Calculated properties

| crystal | space group | case | theory | mean surface energy [J/m²] | mean tensile surface stress averaged over directions [N/m] |
|---|---|---|---|---|---|
| SrMg2InGe(0 0 1) | I4mm, tetragonal | Sr-terminated, with Ge beneath and, on the other side, In-terminated, with 2 Mg beneath | DFT-r2SCAN | 0.94 | 1.1 |
| Cu2HgSnSe3S(1 1 0) | Cm, monoclinic | Se-terminated, with Cu beneath and, on the other side, Hg-terminated, with Se beneath | DFT-r2SCAN | 0.48 | 0.8 |
| ThRu2 | Fd-3m | (111) surface, ending in Ru over Th and, on the other side, ending in Th over 3 Ru | DFT-r2SCAN | 1.92 | 4.6 |
| SrPdCuAl(10-14) | R3m, rhombohedral | Cu-terminated, with SrAl beneath and, on the other side, Pd-terminated, with SrAl beneath | DFT-r2SCAN | 0.92 | 0.6 |